PtSi deposition on the Si-terminated (011) face of PtSi (indexed with b < a < c) by thermal ALD with successive exposures to PtF6 and Si3H8, doses: 10 Pa for 2 s then 100 Pa for 10 s, with 5 s purges / a mean-field microkinetic model on r2SCAN+rVV10//rev-vdW-DF2 (worse than guessing on published processes) (remark: this model missed its lab check; some by-products' volatility is assumed; saturation is unsure, as dense layers rebuild the surface; self-limited growth; the amount may depend on the film's assumed reach) / net growth per cycle (GPC) of Pt at 300 °C: 3.6 atoms/nm² / net growth per cycle (GPC) of Si at 300 °C: 3.6 atoms/nm² / net growth per cycle (GPC) of Pt at 400 °C: 9.6 atoms/nm² / net growth per cycle (GPC) of Si at 400 °C: 9.6 atoms/nm²